Formula & Symmetry & System & Method & Remark & Result \\
\hline
La3Cu2Zn7 & C2/m & Au substituting for Cu, 1 in 6 & SCAN+rVV10 & - & density of states within about 0.4 eV of the Fermi level 0.544 states/eV per atom \\
Mg4ZrAg5 & P4/mmm & (110) surface, 8.9 Å thin film & r²SCAN+SOC & doubtful: it includes the strain energy of another functional's geometry & surface energy 1.08 J/m2 \\
MnPt14Pd & P4/mmm & neutral missing Pt atom (site 3 of 5), 32-atom simulation cell & r²SCAN+rVV10 & - & density of states within about 0.4 eV of the Fermi level 1.242 states/eV per atom; spin polarisation near the Fermi level 5.23 %; net spin moment of the cell 9.479 μB; largest spin moment on one atom 4.178 μB \\
Zr4Mn & I4/m & (110) surface, 11.0 Å thin film & r²SCAN & - & mean distance to the nearest neighbour 2.704 Å; distance between the film's outermost nuclei 9.149 Å; shortest distance between two atoms 2.537 Å \\
Ti4Pt3NiGe4 & R3m & Pd substituting for Ni, 1 out of 4 & MACE-MPA-0 (machine-learned potential) & - & substitution energy -0.06 eV \\
Be3Mn4Si3O12Se & P-43n & - & r²SCAN & not the ground state & Poisson's ratio (Hill average) 0.335; longitudinal speed of sound in a polycrystal 7.330 km/s; transverse speed of sound in a polycrystal 3.651 km/s; elastic Debye temperature 524.5 K \\
Sc6ZrS8 & Fm-3m & neutral Zr-on-Sc antisite, relative to the pure elements, supercell of 30 atoms & r²SCAN & - & formation energy 1.02 eV \\
ScPdAu4 & C2/m & (010) surface, 17.3 Å thin film & PET-OMAD-S (machine-learned potential) & - & surface energy 1.34 J/m2 \\
PtNi3 & R-3m & (11-20) surface, 7.8 Å thin film & PBEsol & - & density of states within about 0.2 eV of the Fermi level 1.718 states/eV per atom; spin polarisation near the Fermi level -74.26 %; largest spin moment on one atom 0.850 μB \\
YScCu2O2Se2 & P4mm & neutral Cu-on-Se antisite (site 2 of 2), 32-atom simulation cell & HLE16 & - & theoretical widest gap near the Fermi level 0.589 eV; theoretical gap between filled and empty levels 0.000 eV \\
C15 NbCr2 & - & - & LDA & - & density of states within about 0.4 eV of the Fermi level 1.164 states/eV per atom \\
Ni2B & I4/mcm & Cd substituting for Ni, 1 out of 16 & r²SCAN & - & substitution energy 2.31 eV \\